DFT results

aqueous HF, singlet by B3LYP-D4/C-PCM with 12 explicit outer waters → mean H-bond count with outer waters (solute as donor) 1, average number of solute–outer water hydrogen bonds with the solute as acceptor 1.7
singly charged C$_{6}$H$_{16}$NO$_{3}$ cation in the aqueous phase, singlet, protonated at alcohol O ×3 and amine N; ligand, in any protonation state: triethanolamine by B3LYP-D4/C-PCM with 12 explicit outer waters → mean H-bond count with outer waters (solute as donor) 3, average number of solute–outer water hydrogen bonds with the solute as acceptor 4
C$_{6}$H$_{15}$NO$_{3}$ (solvent: water), singlet, protonated at alcohol O ×3; ligand, in any protonation state: triethanolamine by B3LYP-D4/C-PCM with 12 explicit outer waters → mean H-bond count with outer waters (solute as donor) 1, average number of solute–outer water hydrogen bonds with the solute as acceptor 5
aqueous C6H13NO4, singlet, protonated at alcohol O ×2 and amine N; ligand, in any protonation state: bicinate by B3LYP-D4/C-PCM with 12 explicit outer waters → mean H-bond count with outer waters (solute as donor) 1.3, average number of solute–outer water hydrogen bonds with the solute as acceptor 5.7
water-solvated anion CHO$_{2}$⁻, singlet; ligand, in any protonation state: formate by B3LYP-D4/C-PCM with 12 explicit outer waters → mean H-bond count with outer waters (solute as donor) 0.0, average number of solute–outer water hydrogen bonds with the solute as acceptor 4.7
CH$_{2}$N$_{4}$ (solvent: water), singlet, protonated at ring N; ligand, in any protonation state: tetrazolate by B3LYP-D4/C-PCM with 12 explicit outer waters → mean H-bond count with outer waters (solute as donor) 1, average number of solute–outer water hydrogen bonds with the solute as acceptor 3
singly charged C$_{5}$H$_{12}$NO$_{2}$S cation in the aqueous phase, singlet, protonated at amine N and carboxyl O; ligand, in any protonation state: L-methioninate by B3LYP-D4/C-PCM with 12 explicit outer waters → mean H-bond count with outer waters (solute as donor) 3, average number of solute–outer water hydrogen bonds with the solute as acceptor 2
CO$_{3}$²⁻ dissolved in water, singlet; ligand, in any protonation state: carbonate by B3LYP-D4/C-PCM with 12 explicit outer waters → mean H-bond count with outer waters (solute as donor) 0.0, average number of solute–outer water hydrogen bonds with the solute as acceptor 7.7
singly charged CH$_{6}$N cation in the aqueous phase, singlet; ligand, in any protonation state: methylamine by B3LYP-D4/C-PCM with 12 explicit outer waters → mean H-bond count with outer waters (solute as donor) 3, average number of solute–outer water hydrogen bonds with the solute as acceptor 0.0
aqueous N2H6²⁺, singlet, protonated at amine N ×2; ligand, in any protonation state: hydrazine by B3LYP-D4/C-PCM with 12 explicit outer waters → mean H-bond count with outer waters (solute as donor) 6, average number of solute–outer water hydrogen bonds with the solute as acceptor 0.0
aqueous C5H7NO4²⁻, singlet; ligand, in any protonation state: L-glutamate by B3LYP-D4/C-PCM with 12 explicit outer waters → mean H-bond count with outer waters (solute as donor) 0.7, average number of solute–outer water hydrogen bonds with the solute as acceptor 9.7
aqueous C6H5O⁻, singlet; ligand, in any protonation state: phenolate by B3LYP-D4/C-PCM with 12 explicit outer waters → mean H-bond count with outer waters (solute as donor) 0.0, average number of solute–outer water hydrogen bonds with the solute as acceptor 4
water-solvated anion C$_{3}$H$_{6}$NO$_{2}$⁻, singlet; ligand, in any protonation state: L-alaninate by B3LYP-D4/C-PCM with 12 explicit outer waters → mean H-bond count with outer waters (solute as donor) 0.0, average number of solute–outer water hydrogen bonds with the solute as acceptor 6
C$_{3}$H$_{4}$N$_{2}$ (solvent: water), singlet, protonated at ring N; ligand, in any protonation state: pyrazole by B3LYP-D4/C-PCM with 12 explicit outer waters → mean H-bond count with outer waters (solute as donor) 1, average number of solute–outer water hydrogen bonds with the solute as acceptor 2
aqueous HP2O7³⁻, singlet, protonated at phosphoryl O; ligand, in any protonation state: pyrophosphate by B3LYP-D4/C-PCM with 12 explicit outer waters → mean H-bond count with outer waters (solute as donor) 0.7, average number of solute–outer water hydrogen bonds with the solute as acceptor 12.3
water-solvated anion C$_{5}$H$_{8}$NO$_{2}$⁻, singlet; ligand, in any protonation state: L-prolinate by B3LYP-D4/C-PCM with 12 explicit outer waters → mean H-bond count with outer waters (solute as donor) 0.0, average number of solute–outer water hydrogen bonds with the solute as acceptor 6.3